Calculated properties

r2SCAN predicts that an O atom (bonded to 4 Zn at 1.90 to 2.05 Å) in amorphous InZnO_x (In/Zn = 1/3) (defect-free, melt-quenched sample 1) (remark: such values missed their lab check; a learned potential made the glass) has a quadrupole coupling C_Q of ¹⁷O of -1.01 MHz and a field-gradient asymmetry η of 0.80. PBE0-D3(BJ)//ωB97X-D3(BJ) gives the gas-phase ion-pair formation e⁻ + Ge(allyl)2 → Ge(allyl)⁺ + allyl⁻ + e⁻ (remark: not checked against measurements) a thermochemical threshold energy at 0 K of 8.19 eV. r2SCAN + T-matrix and Boltzmann transport predicts that Fe_{Al} in wurtzite AlN (space group P63mc, no. 186) (neutral charge state, spin moment 5 μ_B, defect density 1×10²⁰ cm⁻³) (remark: this method missed its lab check; leaves out scattering by the defect's spin or reorientation) has a mean phonon-defect scattering rate from the force-constant change alone (2 THz) of 0.069 ns⁻¹, a mean phonon-defect scattering rate from the force-constant change alone (3 THz) of 0.33 ns⁻¹, a mean phonon-defect scattering rate from the force-constant change alone (4 THz) of 0.99 ns⁻¹, a mean phonon-defect scattering rate from the force-constant change alone (6 THz) of 5.9 ns⁻¹, a mean phonon-defect scattering rate from the force-constant change alone (8 THz) of 27 ns⁻¹ and a mean phonon-defect scattering rate from the force-constant change alone (12 THz) of 20 ns⁻¹. LAK on r2SCAN geometries gives an In atom (neighbours O at 2.01, 2.10, 2.11 and 2.20 Å; H at 1.99 Å; nearest metal In at 3.06 Å; 1.99 Å from the defect) at an O vacancy holding two H (charge +2; as one H on metal and a hydroxyl; the missing O was bonded to 4 In; nearest metals In at 2.1 Å, In at 2.2 Å, In at 2.3 Å, In at 2.3 Å and In at 3.4 Å) in amorphous In-Ga-Zn oxide (In:Ga:Zn = 10:1:1) (remark: such values missed their lab check, which had only other elements; a learned potential made the glass) a quadrupole coupling C_Q of ¹¹⁵In of 210 MHz and a field-gradient asymmetry η of 0.51. HSE06 on r2SCAN+rVV10 geometries gives a free-standing (001) slab of nonpolar orthorhombic (Pbcn) Hf0.5Zr0.5O2 with 2 cation layers (clean slab, Hf and Zr on alternating planes, indexed to a 5.0 × 5.7 × 5.2 Å bulk cell) (remark: not checked against measurements) an energy of the crystal that it was cut from relative to the bulk monoclinic (P21/c) phase of 84.5 meV per cation. DD-r2SCAN predicts that a vacancy of Si next to a vacancy of Si in 4H-SiC (space group P63mc) (on the hexagonal site of Si and the quasi-cubic site of Si, net spin 6 μB at charge -2 and 5 μB at charge -3, in a metastable form at charge -2 and -3) (remark: the same atoms are lower as another defect; the pair isn't bound at some charges; such values missed their lab check) has an emission width at 0 K (hole capture at charge -3) of 0.38 eV. rev-vdW-DF2 gives SiH2Cl2* → SiHCl2* + H* on Mo(111) (remark: it probably has a faster way to split) a Si-H distance in the transition state (breaking bond) of 2.20 Å, a magnitude of the transition state's imaginary frequency (rigid slab) of 354 cm-1, a net Bader charge on the adsorbate in the transition state of -0.89 e and a zero-point correction to the forward barrier of -0.04 eV. optB88-vdW on rev-vdW-DF2 geometries gives an ordered monolayer of the carboxylic acid C12H24O2 (R-COOH → RCOO* + ½ H2, R = undecyl) on bare Ru(0001) (4.54 molecules per nm², 2 per cell) (remark: not checked against measurements) a reaction energy per molecule (from the uncoated surface and the gas, negative if favourable) of -2.71 eV.